Compound	Space group	Functional	Result	expt.
ZnCTe2	R3m	rev-vdW-DF2	density of states N(E) averaged over approximately EF ± 0.2 eV 0.407 states/eV per atom; Fermi-surface average of vF 4.716 10⁵ m/s	-
MnCoS2	R-3m	TPSS	total magnetic moment per atom 1.40 μB per atom	-
CaMgHf2P4	P4/mmm	DFT-PBE	bulk modulus 98 GPa	-
griceite (LiF)	-	GW (G0W0@PBE)	calculated bandgap energy 13.74 eV	band gap 13.6 eV (NaCl structure)